According to PBEsol on r2SCAN geometries, one impact of a neutral 35 eV Ar atom on GaN(0001) with θ(Cl) = 3/4 ML, 1 ML being one per top Ga (normal incidence, impact parameter 1.42 Å to Cl (1.8 Å above the top) and 0.16 Å to Ga (0.1 Å below the top), slab at 0 K) (remark: not checked against measurements; one trajectory, not a mean) has a lasting energy change (of the relaxed slab and whatever left it, at rest, over the untouched slab and the free projectile) of 3.65 eV.